Calculations on a (10-14) slab of ScHfC2 (space group R-3m) with r2SCAN yield a work function of 4.38 eV. Calculations on the (2-1-13) surface of Y6Sc7Te8Se6 (space group R-3) with r2SCAN yield a work function of 3.09 eV.